Simulation summary

Formula & Space group & Functional & Remark & E$_{form}$ [eV per atom] \\
\hline
CsCaI3 & Cmcm & SG4 & doubtful: it includes the strain energy of another functional's geometry & -1.68 \\
tetragonal Ti$_{2}$VB$_{2}$ & P4/mbm & PET-MAD-S 1.6 (machine-learned potential) & - & -0.72 \\